DFT results

1. CsFeCr$_4$Se$_8$ (C2/m): DFT (r2SCAN) formation energy from the elements -0.85 eV per atom
2. NbFe$_4$As$_2$ (P4$_2$/mnm): DFT (r2SCAN) density ρ 8.20 g/cm3, cohesive energy of the solid 4.51 eV per atom, density of states at the Fermi energy 0.702 per eV per atom
3. Cd2AsCl (P-4m2): DFT (r2SCAN) formation energy from the elements -0.59 eV per atom
4. Au$_2$MnSn (Fm-3m): DFT (PBE) formation energy from the elements -0.01 eV per atom
5. ordered K$_{0.5}$Li$_{0.5}$F (Pna2$_1$): DFT (r2SCAN) r2SCAN-calculated ε$_{inf}$ 1.93
6. SbCNCl$_6$ (I4): optB86b-vdW net magnetization 0.00 μB per atom
7. Y$_2$Rh$_2$B (C2/c), no spin: DFT (r2SCAN) average volume per atom 18.1 Å³ per atom
8. EuTaO₂N (P4/mmm): DFT (r2SCAN) bulk modulus K 218 GPa